Calculated properties

RuMo (P-6m2), at 5 GPa by PET-OMat-S (machine-learned potential) -> frequency of the lowest Γ-point optical mode (negative values denote imaginary frequencies) 130.6 cm⁻¹
SrCa (P4/mmm) by PBEsol -> frequency of the lowest Γ-point optical mode (negative values denote imaginary frequencies) 109.0 cm⁻¹
β-tin Si (I41/amd), +1% biaxial strain in the (001) plane by GFN1-xTB (tight binding) -> frequency of the lowest Γ-point optical mode (negative values denote imaginary frequencies) 127.3 cm⁻¹
Al6P5As (P3m1), -1% biaxial strain in the (0001) plane by PBEsol -> frequency of the lowest Γ-point optical mode (negative values denote imaginary frequencies) 53.65 cm⁻¹, one-third of the trace of the high-frequency dielectric tensor 8.497
L10 PtFe by PET-OMat-S (machine-learned potential) -> frequency of the lowest Γ-point optical mode (negative values denote imaginary frequencies) 155.2 cm⁻¹
PtRu (P4/mmm), +0.8% biaxial strain in the (001) plane by WC -> frequency of the lowest Γ-point optical mode (negative values denote imaginary frequencies) 158.0 cm⁻¹
Sc2Te3, sheet by r2SCAN -> frequency of the lowest Γ-point optical mode (negative values denote imaginary frequencies) 46.39 cm⁻¹
Al2Ti (Cmmm), +1.5% uniaxial strain along [001] by MEAM (force field) -> frequency of the lowest Γ-point optical mode (negative values denote imaginary frequencies) 188.2 cm⁻¹
ordered AlAs0.4Sb0.6 (I-4m2) by SevenNet-l3i5 (machine-learned potential) -> frequency of the lowest Γ-point optical mode (negative values denote imaginary frequencies) 48.90 cm⁻¹
B4P3N (P-43m) by r2SCAN -> frequency of the lowest Γ-point optical mode (negative values denote imaginary frequencies) 347.2 cm⁻¹
InGaSb2 (P3m1) by PBE -> frequency of the lowest Γ-point optical mode (negative values denote imaginary frequencies) 34.12 cm⁻¹
half-Heusler BiPtLa by PET-OMat-S (machine-learned potential) -> frequency of the lowest Γ-point optical mode (negative values denote imaginary frequencies) 81.71 cm⁻¹
cubic ZrCaO3 by PBE -> frequency of the lowest Γ-point optical mode (negative values denote imaginary frequencies) -169.9 cm⁻¹, one-third of the trace of the high-frequency dielectric tensor 4.624, zero-frequency electronic refractive index (directional average) 2.150, birefringence n∥ − n⊥ relative to the optic axis 0.000 [measured: ZrCaO3 (orthorhombic perovskite, Pnma): refractive index 2.06 (at 589 nm, greatest principal value)]
In3PAsSb (Cm) by PBEsol -> frequency of the lowest Γ-point optical mode (negative values denote imaginary frequencies) 43.67 cm⁻¹
ordered TaWGe0.5Si3.5 (Imm2) by PET-OMat-S (machine-learned potential) -> frequency of the lowest Γ-point optical mode (negative values denote imaginary frequencies) 126.8 cm⁻¹
AlZr3 (Pm-3n) by PET-OMat-S (machine-learned potential) -> frequency of the lowest Γ-point optical mode (negative values denote imaginary frequencies) 102.4 cm⁻¹
TiSSe, sheet, on the lattice of HfSSe by PET-OMat-S (machine-learned potential) -> frequency of the lowest Γ-point optical mode (negative values denote imaginary frequencies) -71.71 cm⁻¹
Ni3Co3FeMn (R-3m) by MEAM (force field) -> frequency of the lowest Γ-point optical mode (negative values denote imaginary frequencies) 134.0 cm⁻¹
MoW2O9 (P-3m1) by CHGNet 0.3.0 (machine-learned potential) -> frequency of the lowest Γ-point optical mode (negative values denote imaginary frequencies) -202.3 cm⁻¹
SnGeO4 (Cmmm), -2% biaxial strain in the (001) plane by PBEsol -> frequency of the lowest Γ-point optical mode (negative values denote imaginary frequencies) 99.98 cm⁻¹
FeS (P63/mmc) by CHGNet 0.3.0 (machine-learned potential) -> frequency of the lowest Γ-point optical mode (negative values denote imaginary frequencies) -142.7 cm⁻¹
hexagonal Na3Sb (P63/mmc) by SevenNet-l3i5 (machine-learned potential) -> frequency of the lowest Γ-point optical mode (negative values denote imaginary frequencies) 39.61 cm⁻¹
GeSi5 (Pmma), at 3 GPa by GFN1-xTB (tight binding) -> frequency of the lowest Γ-point optical mode (negative values denote imaginary frequencies) 68.45 cm⁻¹
ZnCd2Te3 (I-4m2) by bond-order (force field) -> frequency of the lowest Γ-point optical mode (negative values denote imaginary frequencies) 59.94 cm⁻¹